CdSiF6 (R-3, no. 148), under biaxial strain of +1% in the (10-10) plane / DFT (r2SCAN) / calculated minimum direct energy gap 6.171 eV
Ga3B2P3Sb2 (R3m, no. 160), under biaxial strain of +1% in the (0001) plane / DFT (PBEsol) / electronic density of states near the Fermi level (within about 0.2 eV) 0.116 states/eV per atom / strain energy Es 1.885 meV/atom / mean in-plane stress σ∥ (positive = tensile) 1.520 GPa
Mg2Sc2Cu (I4/mmm, no. 139) / DFT-LDA / electronic density of states near the Fermi level (within about 0.4 eV) 0.978 states/eV per atom
fluorite-type PtAl2 (Fm-3m), -3.6% uniaxial strain along [001] / DFT (r2SCAN) / calculated VBM–CBM gap 0.00 eV; vs experiment: unstrained PtAl2 (Fm-3m): band gap 0 eV (a metal, no gap)
AuBiOSe (P4/nmm, no. 129) / HSE06+D3(BJ) / E_form -0.55 eV/atom
HfNi6Sn (P-6m2) / DFT (r2SCAN) / a-axis lattice constant 5.239 angstrom / length of lattice vector c 4.223 angstrom / mass density 10.74 g/cm3 / mean NN distance 2.518 angstrom
Ba2RuAlO6 (Fm-3m, no. 225), +3% [110]/[001] shear strain / DFT (PBEsol) (remark: not the ground state) / electronic density of states near the Fermi level (within about 0.2 eV) 0.250 states/eV per atom / electron spin polarization in an energy window around EF 41.44 % / maximum local spin moment 1.458 μ_B / strain energy Es 4.213 meV/atom / shear stress σs 3.720 GPa
Ti2TaC3 (Immm) / DFT (r2SCAN) / electron-phonon interaction constant lambda 0.464 / 300 K electron mean free path 7.507 nm